Calculated properties

r2SCAN gives a substitutional B impurity at the Si site complexed with a substitutional Sc impurity at the Si site (B_{Si}–Sc_{Si}) in 4H-silicon carbide (P6_3mc) (4H polytype, charge 0, C1 symmetry, local vibrational mode: the highest of 3, mainly a stretch of C-B) (remark: may lie within the host's longitudinal optical band) a mode kinetic energy fraction on the defect B of 0.35, a kinetic energy distribution (KED) fraction for one carbon atom 1.61 Å from the defect's boron of 0.24, a kinetic energy distribution (KED) fraction for one carbon atom in the vicinity of the defect of 0.15, a kinetic energy distribution (KED) fraction for one carbon atom 1.68 Å from the defect's boron of 0.03, a kinetic energy distribution (KED) fraction for one carbon atom 1.67 Å from the defect's boron of 0.03 and an angle between the c axis and the displacement of the defect B atom of 62 degrees.

r2SCAN predicts that a substitutional C impurity at the O site complexed with H in an interstitial position (C_{O}–H_{i}) in ferroelectric orthorhombic hafnia (charge +1, at a 3-fold site of O, C1 symmetry, local vibrational mode: the 4th highest of 4, a bend or wag of H across its bond to C) (remark: may lie within the host's longitudinal optical band) has a mode kinetic energy fraction on the defect H of 0.42 and a mode kinetic energy fraction on the defect C of 0.41.

r2SCAN predicts that a substitutional B impurity at the Ga site complexed with Be in an interstitial position (B_{Ga}–Be_{i}) in gallium(III) nitride (charge 0, C1 but nearly Cs symmetry, local vibrational mode: the 3rd highest of 13) has a mode kinetic energy fraction on the defect Be of 0.66, a fractional contribution to the kinetic energy of the mode from one nitrogen atom located 1.43 Å from the defect boron of 0.21, a fractional contribution to the kinetic energy of the mode from one nitrogen atom located 1.65 Å from the defect beryllium of 0.06, a mode kinetic energy fraction on the defect B of 0.03 and an angle between the c axis and the displacement of the defect Be atom of 85 degrees.

r2SCAN gives a substitutional Li impurity at the In site (Li_{In}) in indium(III) phosphide (charge -2, Td symmetry, local vibrational mode: the highest of 3, 3-fold degenerate) a mode kinetic energy fraction on the defect Li of 0.78, a fraction of the mode's kinetic energy on a P atom 2.45 Å from the defect's Li atom (largest fraction among 3 such atoms) of 0.05, a kinetic energy fraction of the mode localized on the 2nd largest contributor of the 3 P neighbors at 2.45 Å from the defect Li of 0.05, a squared amplitude of the normalised mass-weighted eigenvector on a P atom 2.45 Å from the defect Li, 3rd largest of 3 such values of 0.05 and a kinetic energy distribution (KED) fraction for one phosphorus atom 2.46 Å from the defect's lithium of 0.05.

r2SCAN predicts that a substitutional S impurity at the As site complexed with a Ga vacancy (S_{As}–V_{Ga}) in gallium(III) arsenide (charge -2, C3v symmetry, local vibrational mode: the only one, 2-fold degenerate) (remark: may lie within the host's longitudinal optical band) has a mode kinetic energy fraction on the defect S of 0.72, a fraction of the mode's kinetic energy on a Ga atom 2.38 Å from the defect's S atom (largest fraction among 3 such atoms) of 0.06, a kinetic energy fraction of the mode localized on the 2nd largest contributor of the 3 Ga neighbors at 2.38 Å from the defect S of 0.05 and a squared amplitude of the normalised mass-weighted eigenvector on a Ga atom 2.38 Å from the defect S, 3rd largest of 3 such values of 0.05.

r2SCAN predicts that Al on Ge's site next to Bi on Ge's site in diamond-cubic Ge (Fd-3m) (at the measured lattice, charge 0, C3v symmetry, local vibrational mode: the highest of 2, 2-fold degenerate) has a mode kinetic energy fraction on the defect Al of 0.77, a fraction of the mode's kinetic energy on a Ge atom 2.42 Å from the defect's Al atom (largest fraction among 3 such atoms) of 0.07, a kinetic energy fraction of the mode localized on the 2nd largest contributor of the 3 Ge neighbors at 2.42 Å from the defect Al of 0.07 and a squared amplitude of the normalised mass-weighted eigenvector on a Ge atom 2.42 Å from the defect Al, 3rd largest of 3 such values of 0.07.

r2SCAN predicts that a substitutional Al impurity at the Ge site complexed with a substitutional Si impurity at the Ge site (Al_{Ge}–Si_{Ge}) in α-quartz germania (charge -1, C1 symmetry, local vibrational mode: the 6th highest of 11, in a phonon gap) (remark: may lie within the host's longitudinal optical band) has a kinetic energy distribution (KED) fraction for the more weakly contributing of 2 O atoms located 1.75 Å from the defect Al of 0.03, a fractional contribution to the kinetic energy of the mode from one oxygen atom located 1.59 Å from the defect silicon of 0.02 and an angle between the c axis and the displacement of the defect Si atom of 81 degrees.

r2SCAN gives a substitutional Si impurity at the Al site complexed with a native N interstitial (Si_{Al}–N_{i}) in aluminum nitride (charge +1, Cs symmetry, local vibrational mode: the 2nd highest of 2, mostly of atoms other than the defect's N and Si, in a phonon gap) a fractional contribution to the kinetic energy of the mode from one nitrogen atom located 1.76 Å from the defect silicon of 0.23, a fractional contribution to the kinetic energy of the mode from one nitrogen atom located 1.36 Å from the defect nitrogen of 0.20, a kinetic energy distribution (KED) fraction for one aluminum atom in the vicinity of the defect of 0.08, a fraction of the mode's kinetic energy on an N atom 1.74 Å from the defect's Si (larger fraction of 2 such atoms) of 0.06, a mode kinetic energy fraction on the defect Si of 0.03 and a kinetic energy distribution (KED) fraction for the more weakly contributing of 2 N atoms located 1.74 Å from the defect Si of 0.03.